Computed values

- Ca<sub>3</sub>Pt<sub>3</sub>Ga<sub>8</sub> (space group C2/m): r2SCAN stiffness coefficient c<sub>11</sub> 132 GPa, stiffness coefficient c<sub>12</sub> 64.0 GPa, stiffness coefficient c<sub>13</sub> 57.5 GPa, stiffness coefficient c<sub>22</sub> 152 GPa, stiffness coefficient c<sub>23</sub> 73.7 GPa, stiffness coefficient c<sub>33</sub> 157 GPa
- LiVCoAl (space group F-43m): r2SCAN shifted to the HSE06 gap α<sub>direct</sub> at λ = 589 nm 110 per μm, theoretical maximum power conversion efficiency of a 0.5 μm thick solar cell from direct absorption 21.8 %
- Ba2RhAuZn6 (space group Fm-3m): r2SCAN CIE 1976 lightness 73, CIE a* 2, b* -11, chroma in the CIE L*a*b* colour space 11
- Ag<sub>2</sub>PtF<sub>8</sub> (space group C2/m): r2SCAN first-neighbor distance r(Pt–F) 1.94 angstrom, first-neighbor distance r(Ag–F) 2.04 angstrom
- Mg3Ag2 (space group I4/mmm): r2SCAN absorption cross section per unit volume of a small sphere in water from 400 to 700 nm 10 μm²/μm³, absorption cross section per unit volume of a small sphere in water from 700 to 1350 nm 3.7 μm²/μm³
- C<sub>9</sub>H<sub>14</sub>N<sub>2</sub>O<sub>7</sub> (space group P2<sub>1</sub>): r2SCAN+rVV10 average electron effective mass 4.40 m₀
- MgCdS2 (space group P1): r2SCAN cell volume per atom 23.2 Å³ per atom
- K<sub>3</sub>NpCl<sub>6</sub> (space group R-3): r2SCAN+rVV10 E<sub>f</sub> -2.35 eV atom⁻¹
- CaMg<sub>6</sub>ZnO<sub>8</sub> (space group P4/mmm): r2SCAN average QTAIM atomic volume of Ca 9.6 Å3, average QTAIM atomic volume of Mg 4.7 Å3, average QTAIM atomic volume of Zn 9.0 Å3, average QTAIM atomic volume of O 14.2 Å3
- Hf<sub>4</sub>AgIn<sub>5</sub> (space group P4/mmm): r2SCAN imaginary part of the interband dielectric function at 3 eV 19, imaginary part of the interband dielectric function at 5 eV 8.9
- Ta (space group P63/mmc): r2SCAN resistivity–mean free path product along the worst axis 34.7 ×10⁻¹⁶ Ω m²
- TlAg<sub>2</sub>MnBr<sub>6</sub> (space group R3): r2SCAN+U+rVV10 net magnetization 0.00 μB per atom
- YSc<sub>2</sub>MgZn<sub>4</sub> (space group R-3m): r2SCAN unscreened Drude plasma energy 3.78 eV, minimum principal-axis bare plasma energy ħω_p,min 3.57 eV, lowest-energy plasmon 13.37 eV, total solar absorptance of an opaque surface 43 %, visible transmittance T<sub>vis</sub> at a film thickness of 10 nm 27 %, spectral extent of optical hyperbolicity 0.00 eV
- SrAg<sub>2</sub>P<sub>4</sub>O<sub>12</sub> (space group P4/nbm): r2SCAN with spin–orbit coupling VB spin splitting 0.00 meV, α (VB spin splitting) 0.00 eV Å, energy separation of the spin-split conduction bands 0.00 meV, k-linear conduction-band spin-splitting coefficient 0.00 eV Å
- Fe2Pt3Au (space group P4/mmm): r2SCAN real part of the dielectric function at 633 nm -6.7, ε″(633 nm) 27
- Mo<sub>2</sub>Si (space group I4/mcm): r2SCAN unscreened Drude plasma energy 4.90 eV, minimum principal-axis bare plasma energy ħω_p,min 4.06 eV, lowest-energy plasmon 23.10 eV, total solar absorptance of an opaque surface 39 %, visible transmittance T<sub>vis</sub> at a film thickness of 10 nm 18 %, spectral extent of optical hyperbolicity 0.00 eV